Simulation summary

1. single Mo_Ti substitutional defect in the first atomic layer of C54-TiSi$_2$(131) with mixed Si/Ti termination, lattice parameters a < b < c: r²SCAN+rVV10 on rescaled rev-vdW-DF2 geometries (remark: the same calculation in rev-vdW-DF2 missed its lab check on pure metals) substitution energy (Mo taken from solid Mo, Ti returned to solid Ti) 0.69 eV, segregation energy (from the like site 4.6 Å deep, negative if this site is favored) 0.51 eV